Simulation summary

Calculations on huttonite (thorium silicate) with py-sc-fermi, on r2SCAN's energies with HSE06's band edges yield an EC − EF at 300 K of 1.55 eV and a log10 of the dissolved donor concentration in cm⁻³ of 18.5. With py-sc-fermi, on r2SCAN's energies with HSE06's band edges, we obtain for BaZnO2 [P3121] (remark: or more) an EC − EF at 300 K of 0.64 eV.